{"formula": "B7AlN4P4", "sg": "P3m1", "xc": "r²SCAN+rVV10", "density of electronic states g(E) within roughly 0.4 eV on either side of the Fermi level [states/eV per atom]": 0.024}
{"formula": "Ag4BC", "sg": "P4/mmm, no. 123", "xc": "r2SCAN", "cell volume per atom [A^3/atom]": 15}